Calculated properties

ordered Mg0.2Zn0.8Sc (space group P4/mmm)
functional: PET-OMat-S (machine-learned potential)
modulus of rigidity (Hill average): 35.30 GPa
E_VRH: 89.67 GPa
elastic constant C11: 94.04 GPa
elastic constant C12: 52.35 GPa
elastic constant C13: 54.31 GPa
elastic constant C33: 77.42 GPa

titanium zirconium nickel silicide (Ti2ZrNi4Si4) (space group Immm)
functional: PET-OMat-S (machine-learned potential)
modulus of rigidity (Hill average): 96.63 GPa
E_VRH: 242.7 GPa
frequency of the highest optical mode at Γ in the computed cell: 438.2 cm^-1
Hill-averaged Poisson ratio: 0.256
longitudinal wave speed cL in a polycrystal: 6.994 km/s
polycrystalline shear wave velocity: 4.005 km/s